Computed values

According to DFT-HSE06, Mg on Hf's site near the interface of monoclinic HfO2(001) on amorphous SiO2 (in monoclinic HfO2, 1.2 Å from interface 2, at a 7-O coordinated site) (remark: one site in one model; shallow levels aren't counted; a charge that is stable in HSE06 wasn't tried in r2SCAN) has a stable charge state with the Fermi level at the VBM of monoclinic HfO2 of 2 e and an equilibrium charge state q for E_F at the monoclinic HfO2 CBM of -2 e.